Computed values

monoclinic Sb4S4I3Cl [#8], constrained to the Sb4Se4I3Cl lattice by HSE06+D3(BJ) => calculated bandgap energy 1.7 eV